DFT results

When the Fe–P complex (Fe_Ga–P_N) in GaN (charge +1, spin 2, about C3v symmetry, nucleus: Ga with 3 N at 1.92 to 1.93 Å and 1 P at 2.26 Å, 3.71 Å from the atom with the most spin, mean of 3 alike) is calculated with PBEsol on HSE06 geometries (remark: may be spin-contaminated), the quadrupole coupling eQVzz/h of ⁶⁹Ga is 17.9 MHz and the net spin on the atom (in its Voronoi cell) is 0.019 electrons.